Formula, System, Functional, "Distance from the Ga atom to its nearest neighbour, S (charge +1) [Å]", Displacement of the Ga atom from the lattice site (charge +1) [Å], "Distance from the Ga atom to its nearest neighbour, S (charge -1) [Å]", Displacement of the Ga atom from the lattice site (charge -1) [Å]
rock-salt lead sulphide, substitutional Ga impurity at the Pb site, HSE06 hybrid DFT, 2.30, 0.68, 2.98, 0.02